Simulation summary

compound  symmetry  method  result
Pb$_{2}$Bi$_{2}$NiTi$_{3}$O$_{12}$  P1, no. 1  r2SCAN+U+rVV10  ΔH$_{f}$ -2.24 eV/atom
CdAlSbTe  R3m  DFT (r2SCAN)  mass density 5.04 g/cm3; energy relative to the most stable decomposition products 18 meV atom⁻¹; cohesive energy of the solid 2.77 eV/atom